Computed values

We ran r2SCAN+D3(BJ) on an atomically thin sheet of alpha-stannous oxide (space group P4/nmm) (2 layers) and found that its ionisation energy is 4.69 eV. In experiments on SnO (P4/nmm), the ionisation energy is 4.65 eV (film, p-type, measured in air, photoelectron spectroscopy in air).
We ran SevenNet-0 (machine-learned potential) on the (100) surface of tetragonal SrTiO3 (space group I4/mcm) (11.1 Å film) and found that its surface formation energy is 0.88 J/m².
When O substituting for N in HfNCl (space group R-3m) (under +1.6% of biaxial strain in the (0001) plane (on the ordered crystal's own axes), 1 in 8) is calculated with GGA-PBE, the theoretical maximum gap around the Fermi energy is 2.349 eV and the theoretical occupied-unoccupied gap is 0.000 eV. In the lab, undoped HfNCl (β, R-3m) shows a band gap of 3.5 eV (indirect, approximate).
When the (11$\bar{2}$0) facet of rhombohedral Al$_2$PSb (space group R3m) (4.1 Å film) is calculated with PBE0@PBE, the theoretical bandgap energy is 3.22 eV.
When monoclinic InGaAlN$_3$ (space group Cm) is calculated with PET-OMat-S (machine-learned potential), the E$_f$ is -0.61 eV per atom.
When a neutral W antisite on the Ta site (site 1 of 2) in orthorhombic Ta$_2$WMoC$_4$ (space group Amm2) (24-atom cell, from the pure elements) is calculated with SevenNet-0 (machine-learned potential), the E$_{form}$ is 0.30 eV.
When the (111) facet of vacancy-ordered double perovskite cesium hexaiodostannate(IV) (13.9 Å film) is calculated with HSE06@PBE, the conduction band minimum below the vacuum level is 5.16 eV.
We ran GGA-PBEsol on the (11-20) surface of Ge3C (space group P3m1) (5.4 Å film) and found that its mean nearest-neighbor separation is 2.046 Å, its z$_{max}$ − z$_{min}$ of the slab's atomic positions is 4.866 Å and its shortest interatomic distance d$_{min}$ is 1.498 Å.
When the (110) surface of SrCu2Sb2 (space group P4/nmm) (6.8 Å film) is calculated with SevenNet-0 (machine-learned potential), the surface formation energy is 0.46 J/m².
When orthorhombic Ru$_2$PSb (space group Pmn2$_1$) is calculated with PET-OMAD-S (machine-learned potential), the average volume per atom is 15.3 Å3/atom.
When FeSi-type ruthenium monosilicide (space group P2$_1$3) is calculated with GGA-PBE, the average volume per atom is 13.3 Å3/atom.
When a neutral H interstitial in α-cristobalite silicon dioxide (24-atom cell) is calculated with WC, the net magnetic moment of the simulation cell (spin only) is 1 μ_B and the largest local spin magnetic moment μ$_{spin}$ is 0.892 μ_B.
We ran PBE+D3(BJ) on an atomically thin sheet of orthorhombic MoSeTe (space group Pmma) (2 layers) and found that its energy of cleavage is 0.58 J/m².
When substitutional W in niobium metal (Nb) (1 in 32) is calculated with r2SCAN meta-GGA, the N(E) within ~0.4 eV of E$_F$ is 1.346 states/eV per atom.
We ran GGA-PBEsol on hexagonal TiMo$_3$N$_4$ (space group P6$_3$/mmc) and found that its theoretical bandgap energy is 0.00 eV.
We ran optB88-vdW on the (11-20) surface of hcp Hf (space group P63/mmc) (4.8 Å film) (remark: doubtful: it includes the strain energy of another functional's geometry) and found that its surface formation energy is 2.07 J/m².
We ran rev-vdW-DF2 on ScBiO2Se (space group Cmcm) and found that its average volume per atom is 17.0 Å3/atom.
We ran DFT-LDA on a neutral Zn antisite on the Mg site in trigonal MgZn$_2$Se$_3$ (space group P3m1) (24-atom cell) and found that its theoretical maximum gap around the Fermi energy is 1.169 eV and its theoretical occupied-unoccupied gap is 1.169 eV.
We ran HSE06@PBE on substitutional P on the O site in sinoite (disilicon dinitride oxide) (16.7% P) and found that its theoretical maximum gap around the Fermi energy is 3.190 eV, its theoretical occupied-unoccupied gap is 2.091 eV, its net magnetic moment of the simulation cell (spin only) is 1 μ_B and its largest local spin magnetic moment μ$_{spin}$ is 0.293 μ_B.
We ran PBE0@PBE on the (100) facet of orthorhombic GeSiO$_4$ (space group Cmmm) (9.2 Å film) and found that its ionisation energy is 9.58 eV.
We ran PBEsol0 on the (100) facet of orthorhombic Si$_5$CGe$_4$ (space group Imm2) (3.7 Å film) and found that its theoretical bandgap energy is 1.74 eV.
We ran GGA-PBEsol on a film with its surfaces parallel to the (0001) planes of Ti$_3$In (about 7 Å thick, with Sn for the outermost In) and found that its N(E) within ~0.2 eV of E$_F$ is 1.334 states/eV per atom, its spin polarization near the Fermi level is -4.86 % and its largest local spin magnetic moment μ$_{spin}$ is 0.701 μ_B.
We ran MACE-MPA-0 (machine-learned potential) on a neutral S-on-In antisite (4-fold site) in In2CS (space group P3m1) (36-atom cell, from the pure elements) and found that its E$_{form}$ is -0.18 eV.
When substitutional Si on the N site in trigonal dicalcium nitride hydride (Ca$_2$NH) (space group P$\bar{3}$m1) (1 in 9) is calculated with GGA-PBE, the unit-cell parameter a is 3.574 Å, the cell parameter along the c axis is 6.298 Å, the average of the 6 shortest interatomic distances from the doping site is 2.723 Å and the per-atom volume change ΔV/V$_0$ is 6.133 %.